Simulation summary

compound; space group; system; theory; remark; result
DyCu2Si2; No. 139; +1% uniaxial strain along [001]; SevenNet-l3i5 (machine-learned potential); -; "strain-induced change in total energy 0.538 meV atom⁻¹; uniaxial stress (tension positive) 1.101 GPa"
UFe2P2; P4/nmm; +0.5% biaxial strain in the (001) plane; MACE-MPA-0 (machine-learned potential); -; "strain-induced change in total energy 0.542 meV atom⁻¹; average in-plane normal stress (+ tensile, − compressive) 1.260 GPa"
La2AgAuO4; No. 2; +2% uniaxial strain along [010], other dimensions held; r2SCAN meta-GGA; -; "strain-induced change in total energy 2.568 meV atom⁻¹; uniaxial stress (tension positive) 2.498 GPa"
Sn2S3Se; No. 2; -3.6% biaxial strain in the (001) plane, other dimensions held; rev-vdW-DF2; -; "strain-induced change in total energy 18.80 meV atom⁻¹; average in-plane normal stress (+ tensile, − compressive) -3.681 GPa"
inverse perovskite Sr3SnO; -; -2% biaxial strain in the (001) plane; DFT-LDA; -; "strain-induced change in total energy 8.135 meV atom⁻¹; average in-plane normal stress (+ tensile, − compressive) -2.711 GPa"
TaMoCN; No. 156; +1% biaxial strain in the (0001) plane, other dimensions held; SevenNet-0 (machine-learned potential); -; "strain-induced change in total energy 4.132 meV atom⁻¹; average in-plane normal stress (+ tensile, − compressive) 5.912 GPa"
Bi2Te3 (bismuth telluride); No. 43; +2% biaxial strain in the (100) plane, other dimensions held; GFN1-xTB (tight binding); doubtful: it relaxed to a cell whose proportions differ from the given one's by over 8%; "strain-induced change in total energy 6.485 meV atom⁻¹; average in-plane normal stress (+ tensile, − compressive) 1.625 GPa"
Cu6BiSbSe8; No. 38; +2.4% biaxial strain in the (001) plane; DFT (PBEsol); -; "strain-induced change in total energy 3.977 meV atom⁻¹; average in-plane normal stress (+ tensile, − compressive) 1.161 GPa"